MgZnO$_2$ (R-3m, #166), R-3m site ordering, fraction of unlike pairs = 50%
functional: DFT (PBE)
relative energy vs. the R-3m ordering with 25% heteroatomic pairs: -2.699 meV/atom

ScAlN2 (R-3m), R-3m order with 38% unlike pairs
functional: PET-OMat-S (machine-learned potential)
relative energy vs. the R-3m ordering with 25% heteroatomic pairs: -2.369 meV/atom